Computed values

compound & space group & case & method & result \\
\hline
WSeTe & P6$_3$mc & V$_\text{W}^{0}$, supercell size: 24 atoms & LAK & calculated E$_{LUMO}$ − E$_{HOMO}$ 0.000 eV \\
GaAlAsSb & Pm & Ge substituting for Ga (site 2 of 2), 25% Ge & r²SCAN & calculated E$_{LUMO}$ − E$_{HOMO}$ 0.000 eV \\
Ge3SSeTe & P3m1 & neutral S-on-Te antisite, 24-atom cell & LDA & calculated E$_{LUMO}$ − E$_{HOMO}$ 0.104 eV \\
HgCd$_2$SeTe$_2$ & P3m1 & - & r²SCAN & calculated E$_{LUMO}$ − E$_{HOMO}$ 0.163 eV \\
NiCu2 & Fm-3m & - & mBJ & calculated E$_{LUMO}$ − E$_{HOMO}$ 0.000 eV \\
Mo$_2$SSe$_2$Te & P3m1 & Br$_\text{Te}$, +1.5% biaxial strain in the (0001) plane, 1/4 doping & LDA & calculated E$_{LUMO}$ − E$_{HOMO}$ 0.000 eV \\
MoWS$_4$ & P$\bar{6}$m2 & Mo$_\text{S}^{0}$ (next to 3 Mo), supercell size: 24 atoms & PW91 & calculated E$_{LUMO}$ − E$_{HOMO}$ 0.000 eV \\
Al$_2$AsSb & R3m & Sn$_\text{Sb}$, 1 out of 7 & GGA-PBEsol & calculated E$_{LUMO}$ − E$_{HOMO}$ 0.000 eV; calculated widest band gap in the vicinity of the Fermi level 0.204 eV \\